First-principles data

We ran DFT-PBE on K2 Mn1 Te2 (Ibam) and found that its total magnetic moment per atom is 0.00 Bohr magnetons per atom.

We ran r2SCAN+U on Cs3 Ni1 O4 (Pnma) and found that its total magnetic moment per atom is 0.00 Bohr magnetons per atom.